orthorhombic magnesium germanium nitride in No. 33, (1 0 0) surface, 8.3 Å film by r²SCAN+D3(BJ)-ATM → electron affinity 3.28 eV
AlGaPAs in Pmc21, (010) surface, 20.4 Å film by MS2 → electron affinity 4.09 eV
AlGaTeSe, 2D form by LDA (remark: doubtful) → electron affinity 3.47 eV
trigonal LuF$_3$ (lutetium trifluoride) in No. 164, (10$\bar{1}$0) surface, 10.1 Å film by HSE06@PBE → electron affinity 1.87 eV
MgZn3S3Se in Cm, (010) surface, 5.8 Å film by TPSS → electron affinity 3.12 eV
rhombohedral Si$_2$GeSn in No. 160, (11$\bar{2}$0) surface, 10.3 Å film, hydrogen-capped by PBE → electron affinity 3.58 eV
HfNI in R-3m, sheet, 3 layers by PBE+D3(BJ) → electron affinity 4.01 eV
tetragonal Na$_2$HgO$_2$ in No. 139, (1 1 0) surface, 4.9 Å film by PBE0@PBE → electron affinity 2.12 eV
orthorhombic BiSbSe$_3$ in No. 62, (1 0 0) surface, 11.6 Å film by HSE06@PBE → electron affinity 4.08 eV
ScNbP2Br2 in Pm, sheet, 1 layer by HSE03 (remark: doubtful) → electron affinity 4.51 eV
AgP2BiSe6 in R-3, sheet, 4 layers by LDA → electron affinity 4.49 eV
scheelite-type BaWO4 in I41/a, (001) surface, 12.9 Å film by PBE → electron affinity 2.42 eV
zinc-blende aluminum nitride, (1 1 0) surface, 9.3 Å film by r2SCAN → electron affinity 2.69 eV [measured: AlN (phase not stated): electron affinity 1.9 eV (clean surface, approximate)]
orthorhombic Al$_3$AsSb$_2$ in No. 44, (0 1 0) surface, 19.1 Å film by r2SCAN → electron affinity 4.23 eV
chalcopyrite ZnGeP2 in I-42d, (110) surface, 5.8 Å film by PBE0@PBE → electron affinity 4.78 eV [measured: ZnGeP2 (I-42d): electron affinity 3.58 eV]
trigonal Sn$_3$Si in No. 156, (11$\bar{2}$0) surface, 6.6 Å film, hydrogen-capped by PBE → electron affinity 3.44 eV